Simulation summary

With r2SCAN+rVV10, we obtain for an m-HfO2 (011) slab in vacuum (P21/c, 8 cation layers) (at +3% biaxial strain, bare) (remark: the same calculation in HSE06 missed its lab check; the k-mesh can miss a band edge) an ionization energy from the bulk VBM averaged over both surfaces of 6.26 eV.